* ordered W<sub>0.25</sub>Mo<sub>0.75</sub>S<sub>2</sub> (space group P-6m2), under biaxial strain of -2.4% in the (0001) plane: LDA (remark: without LO-TO splitting) ω<sub>max</sub>(Γ) 484 1/cm
* cubic strontium fluoride (space group Fm-3m), P = 8 GPa: PBE (remark: without LO-TO splitting) ω<sub>max</sub>(Γ) 316 1/cm [measured: SrF2 (fluorite, Fm-3m) at ambient pressure: highest zone-centre phonon 383 cm⁻¹ (300 K)]
* lanthanum scandate (LaScO<sub>3</sub>) (space group P-3m1): PET-OMat-S (machine-learned potential) (remark: without LO-TO splitting) ω<sub>max</sub>(Γ) 609 1/cm
* Pd<sub>2</sub>GdP<sub>2</sub> (space group I4/mmm), in the unit cell of CaPd<sub>2</sub>P<sub>2</sub>: PBE (remark: without LO-TO splitting) ω<sub>max</sub>(Γ) 443 1/cm
* B2 GaCo, under uniaxial strain of -0.8% in the [111] direction: PET-MAD-S 1.6 (machine-learned potential) (remark: without LO-TO splitting) ω<sub>max</sub>(Γ) 255 1/cm
* ordered Cd<sub>0.5</sub>Zn<sub>0.5</sub>Se<sub>0.5</sub>Te<sub>0.5</sub> (space group P3m1), under biaxial strain of +1% in the (0001) plane: PET-OMat-S (machine-learned potential) (remark: without LO-TO splitting) ω<sub>max</sub>(Γ) 170 1/cm
* cubic spinel zinc silicate: PBEsol (remark: without LO-TO splitting) ω<sub>max</sub>(Γ) 804 1/cm
* ordered Hg<sub>0.5</sub>Cd<sub>0.5</sub>S<sub>0.5</sub>Te<sub>0.5</sub> (space group P3m1), under uniaxial strain of +0.75% in the [11-20] direction: Stillinger-Weber (force field) (remark: without LO-TO splitting) ω<sub>max</sub>(Γ) 347 1/cm